Simulation summary

Ge1 O8 Si3 (space group P312, No. 149), P312 ordering, 50% unlike pairs by PBEsol → energy relative to the P3 order 0.077 meV/atom